When a-Ti10.4Nb9.3Ga8.2Pb7.9O64.2 is calculated with r²SCAN+rVV10 (remark: a learned potential made the glass), the density is 5.437 g/cm³, the Young's modulus is 67.4 GPa, the mean coordination of the cations is 5.35, the mean bond length is 2.087 Å and the formation energy is -2.58 eV/atom. We ran r²SCAN with HSE06's shift on amorphous Si32Al28B20Zn20 oxide (remark: a learned potential made the glass) and found that its calculated Tauc gap is 4.92 eV and its refractive index at 633 nm is 1.587. We ran r2SCAN on a-Hf22.7Sc7.8Al5O64.5 (remark: a learned potential made the glass) and found that its static dielectric constant is 19.0. We ran r2SCAN on a-Al25.5Mg8.5Zr6.5O59.6 (remark: a learned potential made the glass) and found that its static dielectric constant is 12.3. We ran r2SCAN on a-Si25.1La10Al6.7O23.8N34.3 (remark: a learned potential made the glass) and found that its static dielectric constant is 12.9. When a-Si12.8Ge9.5B7.1P4.4O66.2 is calculated with r²SCAN with HSE06's shift (remark: a learned potential made the glass), the calculated Tauc gap is 5.53 eV and the refractive index at 633 nm is 1.536. When amorphous Sb45Ge17Se38 is calculated with r²SCAN with HSE06's shift (remark: a learned potential made the glass; this method failed a lab check: Tauc gap, between like materials), the calculated Tauc gap is 0.516 eV. We ran r2SCAN on a-Zr17.1La13.1Hf5.3O64.5 (remark: a learned potential made the glass) and found that its static dielectric constant is 22.7. When amorphous germanium-arsenic-tellurium (18 at.% Ge, 13 at.% As and 69 at.% Te) is calculated with a learned potential, the density is 5.310 g/cm³, the number density is 28.85 atoms/nm³ and the mean coordination is 2.624. We ran a learned potential on amorphous gallium-silicon-selenium (13 at.% Ga, 7 at.% Si and 80 at.% Se) and found that its density is 4.035 g/cm³ and its number density is 32.75 atoms/nm³. When a-Zr29.5Ta3.3O67.2 is calculated with r²SCAN+rVV10 (remark: a learned potential made the glass), the density is 5.782 g/cm³, the Young's modulus is 130 GPa, the mean coordination of the cations is 6.47, the mean bond length is 2.123 Å and the formation energy is -3.59 eV/atom. We ran a learned potential on amorphous silicon-antimony-sulfur (6 at.% Si, 9 at.% Sb and 85 at.% S) and found that its density is 2.358 g/cm³ and its number density is 35.59 atoms/nm³. When amorphous In72Hf28 oxide is calculated with r²SCAN with HSE06's shift (remark: a learned potential made the glass), the refractive index at 633 nm is 2.100. When amorphous C37Si27N23H13 at 2.996 g/cm³ is calculated with r²SCAN+rVV10 (remark: a learned potential made the glass), the Young's modulus is 313 GPa, the mean coordination is 3.63, the mean bond length is 1.705 Å, the formation energy is -0.207 eV/atom and the pressure is 10 GPa. We ran r²SCAN with HSE06's shift on a-Al31.4Hf11.6O30.2N26.8 (remark: a learned potential made the glass) and found that its calculated Tauc gap is 4.07 eV and its refractive index at 633 nm is 2.072. We ran r²SCAN with HSE06's shift on amorphous Hf72Sr28 oxynitride with 18% N (remark: a learned potential made the glass) and found that its calculated Tauc gap is 3.98 eV and its refractive index at 633 nm is 2.101. When amorphous germanium-antimony-selenium (10 at.% Ge, 24 at.% Sb and 66 at.% Se) is calculated with r2SCAN (remark: a learned potential made the glass), the static dielectric constant is 17.7. When a-Al27.3Hf12.9O46.1N13.8 is calculated with r²SCAN with HSE06's shift (remark: a learned potential made the glass), the calculated Tauc gap is 4.37 eV and the refractive index at 633 nm is 1.966. When a-Hf24.7Al6.5Zr5.1O52.2N11.5 is calculated with r2SCAN (remark: a learned potential made the glass), the static dielectric constant is 20.0. We ran r²SCAN+rVV10 on a-Nb21.4La4.9Si4.3O69.4 (remark: a learned potential made the glass) and found that its density is 4.557 g/cm³, its Young's modulus is 68.0 GPa, its mean coordination of the cations is 5.75, its mean bond length is 2.047 Å and its formation energy is -3.01 eV/atom. When a-La18.6Ti17.9O63.6 is calculated with r²SCAN+rVV10 (remark: a learned potential made the glass), the density is 5.262 g/cm³, the Young's modulus is 93.5 GPa, the mean coordination of the cations is 6.30, the mean bond length is 2.260 Å and the formation energy is -3.60 eV/atom. When a-Hf21.1Si13.7Sr4.3O34.7N26.2 is calculated with r²SCAN+rVV10 (remark: a learned potential made the glass), the density is 6.887 g/cm³, the Young's modulus is 118 GPa, the mean coordination of the cations is 5.33, the mean bond length is 2.093 Å and the formation energy is -2.54 eV/atom. We ran r²SCAN with HSE06's shift on a-Y19Zr10.8Lu4.5Ti3O62.8 (remark: a learned potential made the glass) and found that its calculated Tauc gap is 4.66 eV and its refractive index at 633 nm is 2.063. When a-Si34.1Y2.6O46.3N17.1 is calculated with r2SCAN (remark: a learned potential made the glass), the formation energy is -2.369 eV/atom.